DFT results

Q: What does r2SCAN give for Na4CdP2 (R-3m)?
A: The energy given off on taking up O2 is 8.55 eV per molecule and the mass that the first step takes up as O2 is 24.0 %.

Q: What does r2SCAN give for orthorhombic CdP2?
A: The energy given off on taking up O2 is 6.37 eV per molecule and the mass that the first step takes up as O2 is 21.4 %.

Q: What does r²SCAN+rVV10 give for Ag3ZrTe4 (P-43m, no. 215) (remark: the crystal is unstable)?
A: The energy given off on taking up O2 is 12.30 eV per molecule.

Task: estimate the r²SCAN+rVV10 result for Sc2Se2S (C2/m, no. 12) (remark: the crystal is unstable).
Answer: energy given off on taking up O2 6.72 eV per molecule